Computed values

## Al(CH3)3I adsorbed on η2-CuAl(001) terminated by Al and Cu (axes b < c < a)
r2SCAN+rVV10//rev-vdW-DF2 results
remark: the same calculation in rev-vdW-DF2 missed its lab check
formation energy (against Al(s), CH4(g), HI(g) and H2(g)): -0.78 eV

## CH3CH2O adsorbed on Mo(110) precovered with 5.3 I per nm², 1.12 nm² cell
r2SCAN+rVV10//rev-vdW-DF2 results
remark: the same calculation in rev-vdW-DF2 missed its lab check on clean surfaces; the layer rearranges into a higher form than its reference, and a lower one may exist
formation energy (against CH4(g), H2O(g) and H2(g)): 0.50 eV
change in adsorption energy from the clean surface (positive if weaker): 0.64 eV

## Fe on In's site near the interface of amorphous HfO2 on amorphous In3GaZn2O8, 0.7 Å into the amorphous In3GaZn2O8 from interface 2, at a site bonded to 6 O, Fermi level at the VBM of amorphous In3GaZn2O8, against bcc Fe and tetragonal In
HISS results
remark: one site in one model; a hybrid's energy for a metal is a doubtful reference; not checked against measurements
formation energy (charge 0): -0.02 eV
formation energy (charge -1): 2.93 eV

## atomic carbon adsorbed on Al-terminated Ni2Al3(10-11)
RPBE//rev-vdW-DF2 results
remark: the same calculation in rev-vdW-DF2 missed its lab check
formation energy (against CH4(g) and H2(g)): 1.38 eV